{"compound": "RuCl4* → RuCl3* + Cl* on Ru(0001) precovered with 4.9 C2H5/nm²", "system": "lateral cell area: 1.02 nm²", "method": "optB88-vdW//rev-vdW-DF2", "remark": "the same calculation in rev-vdW-DF2 missed its lab check on clean surfaces' barriers; the layer rearranges into a higher form than its reference, and a lower one may exist; the layer has a lower arrangement that the search missed; the barrier may be too high, as the path starts above the reactants' lowest state; the search may have missed a lower arrangement of the layer", "activation barrier relative to the adsorbed reactant [eV]": 0.93}
{"compound": "surface reaction CHCHCHCHCCH2C_ads → CHCCHCHCCH2C_ads + H_ads on single-crystal Ir(100)", "method": "rev-vdW-DF2", "remark": "this method missed its lab check", "activation barrier relative to the adsorbed reactant [eV]": 0.13}